Simulation summary

Calculations on Ga on Si's site next to Ge on Si's site in α-quartz SiO2 in P3221 (charge +1, spin 1, about C1 symmetry, nucleus: Ge with 4 O at 1.70 to 1.83 Å, part of the defect, 1.83 Å from the atom with the most spin) with PBEsol on HSE06 geometries (remark: not a gapped ground state in this method) yield a quadrupole coupling eQVzz/h of ⁷³Ge of -36.3 MHz and a net spin on the atom (in its Voronoi cell) of -0.007 electrons.

Calculations on Si on Ge's site next to Y on Ge's site in alpha-quartz GeO2 in P3121 (charge 0, spin 1/2, about C1 symmetry, nucleus: Ge with 4 O at 1.73 to 1.80 Å, 1.8 Å from the atom with the most spin) with DD-PBE0 on HSE06 geometries (remark: a lower, rearranged state exists) yield a quadrupole coupling eQVzz/h of ⁷³Ge of -20.1 MHz and a net spin on the atom (in its Voronoi cell) of -0.008 electrons.